compound  system  functional  remark  Ru 3d5/2 core-level binding energy (CLBE, Fermi-level reference, aligned to one measured peak) [eV]  XPS chemical shift of Ru 3d5/2 from the substrate component [eV]
bare (0001)-oriented ruthenium surface  surface Ru atom (bonded to H and 9 Ru; level with the adsorbate-free surface's top heavy atom) beside the adsorbed product of the step Ru(EtCp)2 → Ru(EtCp)* + EtCp*, 0.99 nm⁻² coverage  RPBE ΔSCF on r²SCAN+rVV10 geometries  its lab check passed, but had no case like this; the product may have lower forms  279.76  -0.24